Computed values

ordered Hg0.5Zn0.5Se (Cm) by r²SCAN+rVV10 → E(VB) − E(VB−1) 0.02 eV